Calculated properties

Q: What does r2SCAN+SOC give for Zr₂Hf (P6/mmm) (-1% biaxial strain parallel to (0001))?
A: The density of states within about 0.2 eV of the Fermi energy is 0.685 states/eV per atom, the Fermi velocity averaged over the Fermi surface is 3.922 10⁵ m/s, the E_strain is 3.477 meV/atom and the avg. in-plane stress (+ = tension) is -2.489 GPa.

Q: What does DFT-r2SCAN give for Sr₄NBiO (I4mm) (remark: doubtful)?
A: The mean high-frequency relative permittivity is 7.962 and the mean long-wavelength refractive index is 2.822.

Task: estimate the r2SCAN-L result for HfCu₂P₂ (P-3m1).
Answer: density of states within about 0.2 eV of the Fermi energy 0.107 states/eV per atom

Task: estimate the DFT-HSE06 result for Nb₄B₂SnS (P-6m2).
Answer: enthalpy of formation -0.8 eV atom⁻¹

Q: What does r2SCAN-L give for SrCdS2O8 (R-3)?
A: The volume is 13 Å^3/atom.

Q: What does r2SCAN+D3(BJ)-ATM+SOC give for Heusler InCu₂Sc (-1% biaxial strain parallel to (001))?
A: The density of states within about 0.2 eV of the Fermi energy is 0.343 states/eV per atom, the Fermi velocity averaged over the Fermi surface is 6.189 10⁵ m/s, the E_strain is 1.330 meV/atom and the avg. in-plane stress (+ = tension) is -1.315 GPa.

Q: What does DFT-PBEsol give for HfZr2SSe5 (P3m1)?
A: The calculated E_g (direct) is 1.048 eV.

Task: estimate the SevenNet-0+D3(BJ) (machine-learned potential) result for ReCaF₆ (R-3).
Answer: bulk modulus B_0 10 GPa

Task: estimate the LAK result for Pd₂Nb (Immm) (-2% biaxial strain parallel to (100)).
Answer: density of states within about 0.2 eV of the Fermi energy 0.565 states/eV per atom and Fermi velocity averaged over the Fermi surface 5.453 10⁵ m/s

Task: estimate the DFT-HSE06 result for Cs3KAu2P2 (Pm).
Answer: calculated bandgap 1.4 eV

Task: estimate the DFT-PBEsol result for Pd₃La₂Ca (P4/mmm).
Answer: density of states within about 0.4 eV of the Fermi energy 0.618 states/eV per atom

Task: estimate the DFT-PBEsol result for RhPtB₂ (I-4m2) (pressure: 3 GPa) (remark: without LO-TO splitting).
Answer: highest phonon wavenumber at q = 0 (without LO–TO splitting) 821 cm-1

Q: What does DFT-r2SCAN give for defect chalcopyrite manganese thiogallate (+3% biaxial strain parallel to (001)) (remark: without LO-TO splitting)?
A: The highest phonon wavenumber at q = 0 (without LO–TO splitting) is 356 cm-1.

Q: What does mBJ give for SnGa₂ZnN₄ (I-4)?
A: The direction-averaged hole mass m_h (harmonic mean) is 0.439 m₀.

Q: What does SevenNet-l3i5 (machine-learned potential) give for LaBrClI (Pm) (+1.12% shear, axes [100] and [010])?
A: The wavenumber of the lowest-lying optical phonon at the Brillouin zone centre (negative if imaginary) is 49.66 cm-1.

Task: estimate the WC result for MoNbZrP₃ (R3) (lattice parameters set to TaNbMoP₃ values).
Answer: density of states within about 0.2 eV of the Fermi energy 0.196 states/eV per atom